Compound  Space group  System  Theory  Remark  Total-energy difference E − E_P63/mmc [meV/atom]
PtSb  P63/mmc  started as wurtzite  GGA-PBEsol  -  273.7
rock-salt magnesium oxide  -  -  DFT-LDA  -  -81.57
zirconium monoarsenide  P63/mmc, No. 194  started as wurtzite  PET-OMat-S (machine-learned potential)  -  309.6
BN  F-43m  -  non-SCC DFTB+LJ (tight binding)  doubtful: it includes the strain energy of another functional's geometry  394.3
cubic diamond (carbon)  -  -  GFN1-xTB (tight binding)  -  -212.2
sodium oxide  Pnma, No. 62  -  r²SCAN  -  -91.48
indium monosulfide  P-6m2, No. 187  -  rev-vdW-DF2  doubtful: it includes the strain energy of another functional's geometry  -0.81
GaS  P63/mmc  started as wurtzite  DFT-LDA  doubtful: it includes the strain energy of another functional's geometry  289.6